Calculated properties

Crystal & System & Method & Remark & Result \\
\hline
interstitial O near the interface of orthorhombic Hf0.5Zr0.5O2(100) on amorphous SiO2 & 0.8 Å into the amorphous SiO2 from interface 2, bonded to 1 O + 1 Si at charge +2, bonded to 1 Hf + 2 Si at charge -2 & HSE06 & one site in one model; a metastable level; this method missed its lab check & (0/-1) charge transition level above the VBM of orthorhombic Hf$_{0.5}$Zr$_{0.5}$O$_{2}$ 3.36 eV; (0/-1) charge transition level relative to the o-Hf$_{0.5}$Zr$_{0.5}$O$_{2}$ CBM, measured downward 2.20 eV; trap energy E$_{T}$ − E$_{V}$ for the 0/-1 transition, with respect to the a-SiO$_{2}$ valence band 3.84 eV; thermodynamic transition level (0/-1), energy below the conduction band minimum of amorphous SiO$_{2}$ 3.64 eV \\
oxygen at an interstitial site near the junction of orthorhombic-phase Hf$_{0.5}$Zr$_{0.5}$O$_{2}$(100) and amorphous Al$_{2}$O$_{3}$ & 4.7 Å into the orthorhombic Hf0.5Zr0.5O2 from interface 2, bonded to 1 Hf + 2 Zr at charge 0, bonded to 2 Hf + 2 Zr at charge -2 & r2SCAN & one site in one model; the defect moves or rebonds away from this site; its depth differs with its charge; the same calculation in HSE06 missed its lab check & (0/-2) charge transition level above the VBM of orthorhombic Hf$_{0.5}$Zr$_{0.5}$O$_{2}$ 1.48 eV \\